Computed values

r2SCAN+rVV10 shifted to the HSE06 gap run on CsSmSe4 (P4/nbm) finished: refractive index at long wavelengths = 2.55, electronic permittivity = 6.49, refractive index at 589 nm = 2.82, birefringence at long wavelengths = 0.457, birefringence at 589 nm = 0.639, onset of direct absorption at 1 per μm = 2.35 eV
r2SCAN shifted to the HSE06 gap + SOC run on IrTe2Cl (R3m) finished: refractive index at long wavelengths = 3.25, electronic permittivity = 10.5, refractive index at 589 nm = 4.23, birefringence at long wavelengths = 0.393, birefringence at 589 nm = 1.088, onset of direct absorption at 1 per μm = 1.44 eV